| formula | system | method | remark | energy difference between final and initial states, E_f − Ei [eV] |
|---|---|---|---|---|
| near-interface Ge dangling bond (back bonds: 2 Ge, 1 O) in GeO2 on Ge(001) | 0.9 Å into the Ge from interface 1, total charge 0, reaction: Ge• + HF → Ge-F + H | HSE06 | one path at one site in one model; the path dips below its end; not checked against measurements | 1.51 |
| near-interface N dangling bond back-bonded to two Si for Si3N4 on polar GaN faces | 2.7 Å into the amorphous Si3N4 from interface 1, the Ga face, (0001), of GaN against Si3N4, total charge 0, reaction: N-H + H′2 → N-H′ + HH′ | HSE06 | one path at one site in one model; only one step of a longer route, starting from an intermediate; not checked against measurements | 0.00 |
| a regular O atom near the interface of amorphous SiO2 on rutile SnO2(101) | 3.7 Å into the amorphous SiO2 from interface 1, total charge +1, reaction: O-H → H on another O, sought towards the channel's middle | HSE06 | one path at one site in one model; the reactants have a lower arrangement; not checked against measurements | -0.60 |
| •As(Ga2As) dangling bond near the Al2O3/GaAs(001) interface with As termination | 1.6 Å into the GaAs from interface 2, the lower As-terminated (001) face of GaAs against Al2O3, total charge +1, reaction: As-H + H in a bond of the channel → bare As + H2 | HSE06 | one path at one site in one model; the bonds that change differ from those named; an end point may not be fully relaxed; not checked against measurements | 1.31 |
| O-vacancy defect near the interface between Si4O5N2 and Si(001) | 4.7 Å into the amorphous Si4O5N2 from interface 1, total charge 0, reaction: among the atoms of Si-Si + HF, a step that breaks F-H and forms Si-H and Si-F | HSE06 | one path at one site in one model; the start is hardly a minimum; the reactants have a lower arrangement; the products have a lower arrangement; not checked against measurements | -4.10 |
| near-interface Si dangling bond with three C back-bonds at nitrided SiO2 on polar-face 4H-SiC | 0.7 Å into the 4H-SiC from interface 1, the Si face, (0001), of 4H-SiC against nitrided SiO2, total charge 0, reaction: Si• + H2S → Si-SH + H | RPBE | one path at one site in one model; the bonds that change differ from those named; the end was held apart, and is no minimum; not checked against measurements | 0.38 |